Relaxed structures from a DFT study of the As vacancy at the Ga core of the Frank partial of vacancy type in GaAs (F-43m)

They can include metastable forms and reference structures, such as a clean host or a free molecule. Learned potentials proposed many of the starting structures, and made any amorphous part.

The defect in the dipole's cell (As307Ga308, charge +1), relaxed in r2SCAN:
615
Lattice="21.3215 -21.2769 -1.8854 20.0624 21.2769 1.9412 0 0 16.0337" pbc="T T T"
As 23.975 -11.879 0.05
Ga 26.295 -11.044 0.028
As 26.294 -8.586 0.032
Ga 28.539 -7.616 0.007
As 33.067 -7.456 0.032
Ga 7.869 -6.645 0.046
Ga 35.263 -6.257 0.046
As 28.509 -5.207 0.022
Ga 24.006 -4.542 0.041
As 7.914 -4.176 0.03
Ga 30.549 -3.88 0.034
As 35.269 -3.733 0.048
Ga 10.278 -3.618 -0.032
Ga 3.356 -2.954 0.029
Ga 37.619 -2.841 0.045
As 24.098 -2.107 0.039
Ga 29.535 -1.699 0.036
Ga 26.358 -1.218 0.022
As 3.496 -0.474 0.042
As 37.702 -0.349 0.046
As 19.105 -18.341 0.09
Ga 21.495 -17.584 0.094
As 21.588 -15.122 0.073
Ga 23.946 -14.342 0.06
Ga 16.948 -14.1 0.077
As 17.005 -11.636 0.071
Ga 19.351 -10.949 0.065
Ga 12.438 -10.403 0.076
As 19.379 -8.499 0.062
As 12.439 -7.947 0.095
Ga 21.701 -7.754 0.052
Ga 14.81 -7.388 0.061
As 21.706 -5.308 0.052
As 14.843 -4.957 0.062
Ga 17.19 -4.327 0.067
As 17.244 -1.908 0.088
Ga 19.558 -1.171 0.068
Ga 12.703 -0.593 0.094
Ga 14.954 2.117 0.216
As 12.6 1.738 0.873
Ga 9.481 7.565 1.789
As 7.368 6.173 1.941
As 14.097 7.653 1.924
As 9.542 10.026 1.878
As 16.31 11.025 1.948
Ga 11.694 11.331 1.916
As 18.63 14.32 1.948
Ga 20.959 15.115 1.936
Ga 27.467 -14.296 2.036
As 27.481 -11.793 2.04
Ga 29.693 -10.625 2.015
As 29.762 -8.16 2.031
Ga 25.152 -7.768 2.039
Ga 31.89 -6.783 2.04
As 25.149 -5.316 2.041
Ga 27.406 -4.386 2.026
As 31.882 -4.273 2.039
As 4.502 -3.841 2.031
Ga 6.894 -3.175 2.031
Ga 34.04 -2.929 2.044
As 27.723 -1.954 2.029
Ga 22.992 -1.245 2.049
As 7.172 -0.665 2.021
As 34.058 -0.304 2.039
Ga 4.814 0.301 2.026
Ga 38.94 0.461 2.049
Ga 31.865 0.995 2.029
As 22.986 1.184 2.046
Ga 25.292 1.96 2.035
As 4.969 2.804 2.013
As 32.155 3.475 2.021
Ga 7.38 3.592 2.024
Ga 34.538 4.034 2.023
As 25.299 4.37 2.028
As 18.539 4.526 2.043
Ga 27.648 4.921 2.019
Ga 20.826 5.305 2.026
As 34.654 6.519 2.013
As 27.732 7.352 2.002
As 20.85 7.745 1.992
Ga 30.109 7.861 2.008
Ga 23.165 8.478 1.998
Ga 16.341 8.58 1.963
As 30.135 10.317 1.996
As 23.196 10.923 1.982
Ga 25.539 11.597 1.988
Ga 18.612 11.861 1.962
As 25.564 14.046 1.979
As 21.042 17.568 1.952
As 22.683 -18.42 2.102
Ga 17.935 -17.49 2.094
As 25.124 -15.155 2.068
As 18.065 -15.012 2.081
Ga 20.427 -14.281 2.078
As 20.484 -11.817 2.068
As 13.551 -11.335 2.071
Ga 22.82 -11.048 2.056
Ga 15.903 -10.715 2.074
As 22.842 -8.589 2.053
As 15.922 -8.265 2.074
As 8.94 -7.573 2.067
Ga 18.27 -7.621 2.067
Ga 11.294 -6.963 2.071
As 18.293 -5.184 2.071
As 11.314 -4.479 2.074
Ga 20.607 -4.452 2.06
Ga 13.727 -4.115 2.068
As 20.686 -2.014 2.062
As 13.704 -1.72 2.074
Ga 16.082 -1.076 2.08
As 16.255 1.316 2.092
Ga 18.522 2.095 2.062
Ga 13.995 5.259 2.128
As 11.57 4.741 2.543
As 12.746 1.496 3.388
As 10.858 6.883 3.667
Ga 12.908 8.279 3.91
As 12.906 10.713 3.928
As 15.135 14.249 3.942
As 22.151 14.229 3.935
Ga 17.434 15.146 3.923
As 17.484 17.609 3.941
Ga 19.843 18.417 3.926
As 19.963 20.885 3.947
Ga 26.281 -11.044 4.045
As 26.284 -8.583 4.046
As 12.446 -7.938 4.045
Ga 28.514 -7.582 4.027
As 33.074 -7.467 4.043
As 28.496 -5.184 4.037
Ga 24.011 -4.546 4.049
Ga 30.547 -3.875 4.04
As 35.265 -3.732 4.047
Ga 37.609 -2.833 4.049
Ga 29.533 -1.695 4.017
Ga 26.363 -1.226 4.045
As 3.502 -0.506 4.01
Ga 1.169 0.384 3.997
As 30.529 0.499 4.038
Ga 35.346 0.522 4.035
As 26.396 1.154 4.046
Ga 15.043 2.112 4.028
As 35.614 3.05 4.032
Ga 3.753 3.643 3.997
As 28.736 4.118 4.044
As 21.915 4.465 4.041
Ga 31.123 4.479 4.038
Ga 24.219 5.209 4.05
Ga 17.435 5.35 4.044
As 31.215 6.936 4.017
Ga 33.578 7.482 4.019
As 24.273 7.645 4.014
As 17.445 7.784 3.988
Ga 26.622 8.262 3.983
Ga 19.741 8.587 3.996
As 26.668 10.69 3.966
As 19.753 11.038 3.973
Ga 29.034 11.245 3.996
Ga 15.148 11.769 3.957
Ga 22.085 11.76 3.996
Ga 24.511 14.969 3.998
As 19.106 -18.344 4.102
Ga 21.497 -17.591 4.106
As 21.585 -15.127 4.085
Ga 23.942 -14.347 4.074
Ga 16.946 -14.106 4.082
As 23.967 -11.882 4.063
As 17.005 -11.642 4.075
Ga 19.351 -10.951 4.072
Ga 12.441 -10.392 4.061
As 19.381 -8.501 4.069
Ga 21.704 -7.756 4.059
Ga 14.812 -7.369 4.084
Ga 7.829 -6.649 4.082
Ga 35.266 -6.257 4.058
As 21.71 -5.311 4.061
As 14.836 -4.931 4.094
Ga 17.188 -4.322 4.076
As 7.88 -4.186 4.062
Ga 3.388 -2.997 4.058
As 24.101 -2.111 4.053
As 17.244 -1.903 4.067
Ga 19.558 -1.162 4.057
Ga 12.703 -0.791 4.132
As 37.699 -0.345 4.051
As 19.561 1.271 4.093
Ga 21.859 2.027 4.052
As 8.551 2.586 4.055
As 15.174 4.506 4.087
Ga 10.253 -3.651 4.184
Ga 8.228 0.076 4.162
Ga 11.027 3.081 4.255
As 10.345 -1.234 4.817
Ga 28.61 1.828 4.801
Ga 20.776 15.236 5.626
Ga 9.566 7.324 5.789
As 9.606 9.876 5.833
As 7.355 6.139 5.902
As 14.013 7.532 5.943
Ga 11.692 11.311 5.926
Ga 27.5 -14.317 6.047
As 27.495 -11.808 6.036
Ga 29.722 -10.668 5.957
As 29.774 -8.188 6.004
Ga 31.888 -6.78 6.038
Ga 27.406 -4.378 6.046
As 31.882 -4.266 6.045
As 4.355 -4.092 6.043
As 27.743 -1.949 6.045
As 34.119 -0.333 6.049
Ga 4.667 0.328 6.029
Ga 31.925 0.875 6.04
Ga 25.22 1.917 6.039
As 4.955 2.808 6
As 32.152 3.412 6.03
Ga 7.38 3.589 6.02
Ga 34.523 4.025 6.035
As 25.343 4.348 6.029
Ga 27.674 5.062 6.027
Ga 20.812 5.31 6.048
As 34.651 6.511 6.026
As 27.716 7.458 6.013
As 20.869 7.762 6.002
Ga 30.111 7.881 6.014
Ga 16.27 8.524 5.988
Ga 23.173 8.512 6.025
As 30.138 10.333 6.008
As 16.313 10.989 5.97
As 23.206 10.97 6.02
Ga 25.561 11.564 5.955
Ga 18.637 11.823 6.002
As 25.522 14.007 6.018
As 18.58 14.297 5.965
As 21.037 17.602 5.968
As 22.695 -18.418 6.114
Ga 17.932 -17.489 6.102
As 25.142 -15.156 6.075
As 18.062 -15.011 6.09
Ga 20.423 -14.28 6.085
As 20.481 -11.816 6.077
As 13.541 -11.315 6.078
Ga 22.816 -11.045 6.067
Ga 15.901 -10.729 6.079
As 22.841 -8.587 6.064
As 15.923 -8.284 6.076
Ga 25.149 -7.764 6.051
As 8.969 -7.586 6.062
Ga 18.268 -7.627 6.074
Ga 11.356 -7.096 6.077
As 25.15 -5.313 6.054
As 18.29 -5.192 6.076
As 11.406 -4.67 6.084
Ga 20.603 -4.458 6.065
Ga 13.742 -4.01 6.1
Ga 6.743 -3.286 6.063
Ga 34.056 -2.943 6.054
As 20.659 -2.023 6.067
As 13.852 -1.565 6.141
Ga 22.97 -1.256 6.055
Ga 16.203 -1.029 6.088
As 6.886 -0.715 6.082
Ga 38.949 0.456 6.059
As 22.942 1.172 6.051
As 16.061 1.375 6.133
Ga 18.391 2.119 6.081
As 18.514 4.55 6.07
Ga 13.909 5.083 6.075
As 12.117 3.439 6.383
As 10.376 -1.195 7.342
Ga 28.61 1.83 7.273
As 10.716 6.861 7.843
Ga 12.84 8.203 7.936
As 12.886 10.667 7.935
Ga 26.294 -11.044 8.045
As 26.293 -8.586 8.049
Ga 28.538 -7.615 8.024
As 33.069 -7.453 8.048
Ga 7.841 -6.652 8.041
As 28.51 -5.207 8.039
As 7.897 -4.191 8.048
Ga 10.265 -3.624 7.978
Ga 3.388 -2.991 8.018
Ga 26.36 -1.221 8.038
As 3.497 -0.501 8.049
Ga 8.31 0.171 7.95
Ga 1.167 0.386 8.033
As 30.528 0.499 8.039
As 26.396 1.159 8.034
As 8.586 2.797 8.041
As 35.614 3.047 8.039
Ga 3.773 3.644 8.004
As 28.736 4.123 8.013
As 21.926 4.46 8.04
Ga 31.124 4.481 8.019
Ga 24.229 5.197 8.016
As 31.213 6.938 8.019
Ga 33.573 7.496 8.024
As 24.281 7.63 8.014
As 17.512 7.844 7.982
Ga 26.622 8.281 8.034
Ga 19.82 8.698 7.993
As 26.636 10.71 8.013
As 19.947 11.2 7.98
Ga 29.008 11.235 8.011
Ga 15.123 11.755 7.957
Ga 22.329 12.215 7.995
As 15.138 14.245 7.951
Ga 24.093 14.563 7.994
Ga 17.434 15.171 7.962
As 17.466 17.623 7.955
Ga 19.821 18.409 7.964
As 19.986 20.877 7.956
As 19.105 -18.342 8.108
Ga 21.494 -17.584 8.109
As 21.587 -15.122 8.088
Ga 23.946 -14.342 8.076
Ga 16.947 -14.101 8.093
As 23.974 -11.879 8.066
As 17.005 -11.636 8.087
Ga 19.351 -10.95 8.081
Ga 12.434 -10.404 8.094
As 19.38 -8.5 8.079
As 12.444 -7.949 8.107
Ga 21.702 -7.755 8.069
Ga 14.813 -7.389 8.076
Ga 35.265 -6.255 8.067
As 21.707 -5.309 8.069
As 14.845 -4.957 8.077
Ga 24.008 -4.544 8.057
Ga 17.192 -4.326 8.083
Ga 30.549 -3.878 8.051
As 35.265 -3.731 8.068
Ga 37.61 -2.835 8.083
As 24.1 -2.109 8.055
As 17.245 -1.907 8.104
Ga 29.535 -1.698 8.053
Ga 19.559 -1.168 8.084
Ga 12.701 -0.589 8.109
As 37.7 -0.347 8.067
Ga 35.347 0.52 8.062
As 19.569 1.264 8.053
Ga 21.865 2.022 8.056
As 15.137 4.545 8.115
Ga 17.416 5.394 8.078
Ga 14.97 2.134 8.231
Ga 10.737 4.348 8.163
As 12.611 1.748 8.879
Ga 9.48 7.567 9.8
As 14.109 7.662 9.937
As 9.541 10.027 9.891
Ga 11.693 11.334 9.928
Ga 27.468 -14.296 10.05
Ga 29.693 -10.624 10.031
As 29.762 -8.16 10.047
Ga 27.407 -4.387 10.043
As 27.724 -1.955 10.047
As 7.17 -0.666 10.043
Ga 4.813 0.302 10.033
Ga 31.865 0.996 10.047
Ga 25.294 1.958 10.049
As 4.969 2.805 10.024
As 32.155 3.476 10.038
Ga 7.38 3.594 10.029
Ga 34.538 4.034 10.041
As 25.302 4.366 10.04
Ga 27.648 4.926 10.037
Ga 20.83 5.321 10.037
As 7.368 6.175 9.953
As 34.653 6.519 10.03
As 27.73 7.358 10.022
As 20.857 7.77 10.007
Ga 30.108 7.862 10.026
Ga 23.165 8.509 9.995
Ga 16.355 8.59 9.974
As 30.13 10.318 10.016
As 16.337 11.035 9.958
As 23.208 10.969 9.973
Ga 25.558 11.584 10.05
Ga 18.657 11.844 9.955
As 25.528 14.021 9.972
As 18.599 14.31 9.963
As 21.042 17.603 9.964
As 22.681 -18.41 10.119
Ga 17.934 -17.488 10.111
As 25.125 -15.154 10.082
As 18.065 -15.011 10.097
Ga 20.427 -14.28 10.094
As 20.484 -11.817 10.084
As 27.481 -11.793 10.056
As 13.551 -11.335 10.088
Ga 22.821 -11.048 10.073
Ga 15.903 -10.715 10.09
As 22.842 -8.589 10.07
As 15.922 -8.264 10.091
Ga 25.152 -7.769 10.057
As 8.943 -7.572 10.062
Ga 18.27 -7.622 10.084
Ga 11.297 -6.962 10.075
Ga 31.89 -6.782 10.056
As 25.149 -5.317 10.058
As 18.294 -5.184 10.087
As 11.316 -4.478 10.082
Ga 20.607 -4.452 10.076
As 31.882 -4.273 10.057
Ga 13.728 -4.111 10.079
As 4.503 -3.842 10.05
Ga 6.895 -3.175 10.053
Ga 34.04 -2.929 10.067
As 20.687 -2.015 10.077
As 13.705 -1.715 10.088
Ga 22.993 -1.246 10.064
Ga 16.084 -1.071 10.095
As 34.058 -0.304 10.058
Ga 38.941 0.46 10.07
As 22.988 1.183 10.061
As 16.261 1.322 10.108
Ga 18.526 2.104 10.076
As 18.544 4.538 10.058
Ga 14.005 5.267 10.14
Ga 20.8 15.235 10.308
As 11.579 4.747 10.553
As 12.748 1.501 11.397
As 10.859 6.886 11.677
Ga 12.909 8.281 11.919
As 12.906 10.715 11.936
Ga 28.515 -7.583 12.044
Ga 3.357 -2.958 12.046
Ga 29.533 -1.696 12.035
As 3.501 -0.479 12.017
Ga 1.165 0.396 12.015
Ga 15.044 2.114 12.043
As 35.615 3.049 12.049
Ga 3.753 3.645 12.011
As 31.215 6.935 12.035
Ga 33.578 7.482 12.037
As 24.274 7.643 12.008
As 17.445 7.784 12.003
Ga 26.622 8.262 12.01
Ga 19.741 8.587 12.017
As 26.67 10.689 12.026
As 19.754 11.037 11.994
Ga 29.035 11.245 12.023
Ga 15.148 11.77 11.964
Ga 22.087 11.759 11.99
As 15.139 14.249 11.958
As 22.152 14.229 12.025
Ga 24.513 14.968 11.989
Ga 17.441 15.145 12
As 17.486 17.608 11.969
Ga 19.845 18.413 12.001
As 19.964 20.882 11.965
As 19.106 -18.341 12.119
Ga 21.494 -17.583 12.123
As 21.586 -15.122 12.101
Ga 23.944 -14.347 12.091
Ga 16.946 -14.106 12.099
As 23.968 -11.881 12.08
As 17.005 -11.641 12.091
Ga 19.352 -10.951 12.089
Ga 26.283 -11.045 12.062
Ga 12.445 -10.39 12.078
As 26.285 -8.584 12.063
As 19.38 -8.501 12.087
As 12.443 -7.935 12.058
Ga 21.703 -7.757 12.076
As 33.074 -7.468 12.057
Ga 14.809 -7.367 12.099
Ga 7.863 -6.641 12.075
Ga 35.267 -6.259 12.077
As 21.71 -5.311 12.077
As 28.495 -5.185 12.055
As 14.835 -4.929 12.108
Ga 24.011 -4.546 12.065
Ga 17.187 -4.322 12.091
As 7.9 -4.168 12.081
Ga 30.547 -3.876 12.058
As 35.27 -3.733 12.066
Ga 37.619 -2.84 12.087
As 24.101 -2.111 12.069
As 17.245 -1.902 12.081
Ga 19.558 -1.161 12.071
Ga 26.362 -1.227 12.062
Ga 12.71 -0.783 12.149
As 37.701 -0.349 12.072
As 30.53 0.498 12.055
Ga 35.349 0.52 12.053
As 26.395 1.154 12.062
As 19.562 1.271 12.106
Ga 21.86 2.027 12.064
As 8.559 2.609 12.06
As 28.736 4.117 12.061
As 15.175 4.508 12.103
As 21.915 4.465 12.05
Ga 31.123 4.478 12.055
Ga 24.22 5.207 12.054
Ga 17.436 5.35 12.063
Ga 10.269 -3.642 12.192
Ga 8.251 0.108 12.164
Ga 11.033 3.092 12.265
As 10.354 -1.224 12.831
Ga 28.61 1.827 12.817
Ga 9.569 7.325 13.804
As 9.608 9.876 13.847
As 7.357 6.142 13.917
Ga 11.695 11.31 13.939
Ga 29.727 -10.669 13.975
As 29.776 -8.189 14.021
Ga 4.67 0.336 14.047
As 4.955 2.817 14.016
As 32.152 3.411 14.047
Ga 7.382 3.595 14.034
As 25.34 4.35 14.041
Ga 27.674 5.056 14.045
As 34.652 6.51 14.043
As 13.999 7.526 13.955
As 27.718 7.451 14.034
As 20.863 7.737 14.016
Ga 30.113 7.88 14.033
Ga 16.254 8.514 13.997
Ga 23.175 8.479 14.02
As 30.144 10.333 14.029
As 23.198 10.922 14.009
As 16.286 10.979 13.98
Ga 25.545 11.577 14.016
Ga 18.592 11.838 13.994
As 25.565 14.032 14.009
As 18.621 14.305 13.985
Ga 20.952 15.106 14.015
As 21.041 17.562 13.984
As 22.693 -18.408 14.131
Ga 17.932 -17.487 14.118
As 25.144 -15.154 14.093
As 18.062 -15.009 14.107
Ga 20.424 -14.279 14.104
Ga 27.504 -14.317 14.066
As 20.482 -11.815 14.094
As 27.499 -11.809 14.054
As 13.544 -11.315 14.095
Ga 22.817 -11.045 14.084
Ga 15.904 -10.728 14.096
As 22.841 -8.587 14.081
As 15.92 -8.282 14.093
Ga 25.15 -7.764 14.068
As 8.974 -7.577 14.079
Ga 18.265 -7.626 14.091
Ga 11.36 -7.092 14.094
Ga 31.889 -6.782 14.054
As 25.149 -5.312 14.071
As 18.287 -5.191 14.093
As 11.409 -4.664 14.1
Ga 20.601 -4.458 14.081
Ga 27.405 -4.378 14.063
As 31.882 -4.269 14.062
Ga 13.745 -4.009 14.117
As 4.469 -3.851 14.059
Ga 6.84 -3.168 14.081
Ga 34.057 -2.947 14.071
As 20.658 -2.023 14.083
As 27.741 -1.949 14.063
Ga 22.969 -1.256 14.07
Ga 16.205 -1.031 14.103
As 6.925 -0.64 14.1
As 34.119 -0.336 14.065
Ga 38.953 0.459 14.076
Ga 31.926 0.873 14.056
As 22.941 1.173 14.066
Ga 25.218 1.919 14.054
Ga 18.389 2.111 14.096
Ga 34.524 4.024 14.051
As 18.509 4.538 14.087
Ga 13.901 5.076 14.089
Ga 20.81 5.294 14.059
As 13.855 -1.564 14.158
As 16.056 1.372 14.15
As 12.112 3.433 14.399
Ga 28.61 1.826 15.289
As 10.382 -1.189 15.358
As 10.712 6.858 15.862
Ga 8.336 0.204 15.98
Ga 1.164 0.399 16.048
Ga 3.774 3.646 16.023
As 28.736 4.118 16.031
Ga 31.124 4.479 16.036
Ga 24.227 5.192 16.033
As 31.215 6.937 16.035
Ga 33.574 7.496 16.041
As 24.274 7.622 16.031
As 17.45 7.78 15.999
Ga 12.834 8.199 15.953
Ga 19.744 8.58 16.009
As 12.879 10.662 15.952
As 26.647 10.702 16.03
As 19.752 11.03 15.998
Ga 29.019 11.245 16.028
Ga 15.11 11.756 15.974
Ga 22.075 11.781 16.008
As 15.136 14.243 15.968
As 22.121 14.239 15.996
Ga 24.472 14.96 16.005
Ga 17.447 15.135 15.979
As 17.495 17.604 15.972
Ga 19.863 18.411 15.981
As 19.988 20.883 15.973
As 30.529 0.497 16.055
Ga 35.349 0.518 16.077
As 26.394 1.162 16.051
As 19.566 1.26 16.07
Ga 21.863 2.018 16.073
As 8.589 2.814 16.064
As 35.614 3.046 16.055
As 15.112 4.521 16.134
As 21.923 4.453 16.057
Ga 17.388 5.348 16.096
Ga 26.616 8.268 16.051
Ga 10.738 4.348 16.182
